According to r2SCAN ΔSCF on r2SCAN+rVV10 geometries, a surface Mo atom (bonded to O and 10 Mo, and to C of the adsorbate; 1.1 Å below the adsorbate-free surface's top heavy atom; one of 2 alike) beside intact adsorbed hexafluorobutadiene on O(2×1)/Mo(110) with threefold-hollow adsorption at θ_O = 0.5 (adsorbed at an areal density of 0.89/nm²) (remark: its lab check passed, but had no case like this; a bond of the surface opens) has a BE(Mo 3d5/2) relative to the Fermi edge with single-line experimental calibration of 227.97 eV, an EB(Mo 3d5/2) − EB(substrate Mo 3d5/2) of 0.07 eV, a Mo 3d5/2 initial-state shift vs. the substrate line of 0.17 eV and a final-state (screening) contribution to the Mo 3d5/2 binding energy shift from the substrate line of -0.10 eV.